First-principles data

| Compound | Case | Theory | Remark | ΔBE(V 2p3/2) vs. V bonded to O and 3 Cl in VOCl3(g) [eV] |
|---|---|---|---|---|
| (101)-oriented α-cristobalite SiO2 with a single-silanol surface concentration of 4.9 × 10¹⁴ cm⁻² | V atom (in ClHO2V; bonded to 2 O and Cl, and to O of the surface) of the adsorbed product of the step O-VOCl2* + H2O → O-VOCl(OH)* + HCl (earlier: VOCl3 binds at O-H and loses Cl as HCl), areal coverage of 0.61 per square nanometer | HSE06 ΔSCF on r²SCAN+rVV10 geometries | not checked against measurements; the product may have lower forms; less sure, as electrons probably drifted into a level that the hole pulls down; less sure for a transition metal in a compound | -0.77 |